With r2SCAN+D3(BJ), we obtain for ICl3 (space group P-1, No. 2) (remark: without LO-TO splitting) a maximum zone-center phonon frequency (no LO-TO splitting) of 340 1/cm.
Calculations on Ba2TcH7 (space group Cm) with HSE (remark: without LO-TO splitting) yield a maximum zone-center phonon frequency (no LO-TO splitting) of 1951 1/cm.